DFT results

Within r2SCAN+rVV10 with HSE06 band edges, orthorhombic GeSe (100) contacted by orthorhombic Ga (100) (remark: this method failed a lab check: a barrier's change between two metals on one substrate) is found to have an electron barrier of 0.762 eV and a hole barrier of 0.570 eV.
Within r2SCAN+rVV10, trigonal SnS2 (0001) deposited on cubic AlSb (110) is found to have a work of separation of 0.0234 J/m², a shortest distance across of 2.43 Å and an interface dipole of 0.615 eV.
Within r2SCAN+rVV10 with HSE06 band edges, a tetragonal AgAlS2 (101)/orthorhombic Ba2In2O5 (100) stack is found to have a valence offset (film less substrate) of -0.0739 eV and a conduction offset (film less substrate) of 0.938 eV.
the (110) MgEr2Si2 surface (space group P4/mbm) was studied in r2SCAN, where its surface energy equals 1.5 J/m2.